Formula, Space group, System, Theory, Remark, Result
Al(N(CH3)2)(Me-amd) adsorbed on Al/Rh-terminated RhAl(110), -, "Me-amd: N,N'-dimethylacetamidinate", RPBE//rev-vdW-DF2, the same calculation in rev-vdW-DF2 missed its lab check, "reaction energy to form it from solid aluminum and gaseous CH4, NH3 and H2 5.38 eV"
4-layer stack of BN in Ab Bc Ab Bc stacking, -, "stacking sequence read from the bottom up, capital letters denote anions", DFT-LDA, not checked against measurements, interlayer distance between the facing atomic planes of layers 1 and 2 from the bottom 3.226 angstrom; interlayer distance between the facing atomic planes of layers 2 and 3 from the bottom 3.229 angstrom; interlayer distance between the facing atomic planes of layers 3 and 4 from the bottom 3.224 angstrom
bare MgO (100) substrate, -, "surface Mg atom (bonded to H and 5 O; 0.1 Å above the adsorbate-free surface's top heavy atom; one of 3 alike) beside reacted trisilylamine (rearranged), at a coverage of 0.71/nm²", r2SCAN ΔSCF on r2SCAN+rVV10 geometries, "its lab check passed, but had no case like this; its calibration, in a metal, may not carry over; other products may be lower", Mg 2p3/2 XPS binding energy referred to the vacuum level of the surface before adsorption and calibrated to a single measured peak 53.56 eV
Ti-alloyed polar Pca2₁ Hf0.5Zr0.5O2 with Ti on 6.25% of cation sites, -, "on a (001) polar-phase template at +1% epitaxial strain, in its own energetically favored orientation, one Hf15Zr15Ti2O64 quasirandom configuration", HSE06 on r2SCAN+rVV10 geometries, not checked against measurements, calculated band gap (counting any defect levels) 4.70 eV
Co(cyclo[C(CHCH3)CHCHCHCH]) adsorbed on Si-terminated CoSi2(111), -, -, RPBE//rev-vdW-DF2, the same calculation in rev-vdW-DF2 missed its lab check, "formation energy (reference species: Co(s), CH4(g), H2(g)) 7.48 eV"
diamond-cubic germanium, No. 227, "(N_Ge + Sn_Ge) complex, defect charge -1, lattice constants taken from experiment", r2SCAN meta-GGA, -, average net Bader charge of 2 germanium atoms at a distance of 2.4 Å from the defect centre 0.52 e; Bader charge of one Ge atom 2.7 Å from the defect center -0.05 e; Bader charge of one Ge atom 3.2 Å from the defect center -0.10 e; average net Bader charge of 2 germanium atoms at a distance of 3.6 Å from the defect centre -0.09 e; average net Bader charge of 2 germanium atoms at a distance of 3.8 Å from the defect centre 0.00 e; average net Bader charge of 2 germanium atoms at a distance of 3.9 Å from the defect centre -0.01 e
monoclinic HfO2, -, "technetium-for-hafnium substitution, spin-polarized, total moment 0 μB at charge state -3 and 1 μB at charge state -4, not the lowest-energy structure but a metastable one at charge state -3", HSE06 hybrid DFT, "one charge is never the lowest (negative U); a lower electronic state was found; the host also self-traps holes; such barriers missed their lab check, and real ones can be far lower", "Marcus-theory energy barrier to hole capture, initial charge -4 2.07 eV"
aqueous SiCl(OH)2-Cl + HF reaction (Si-Cl cleavage), -, "explicit solvation by 3 further H2O, 1 mol dm⁻³ etchant, direct mechanism involving no adduct, as an alternative to the lowest route found", PBE0-D3(BJ)/SMD//B3LYP-D4, this method missed its lab check, "overall free-energy barrier ΔG‡ (25 °C, largest climb from the reactants or any earlier minimum) 54.5 kJ mol⁻¹"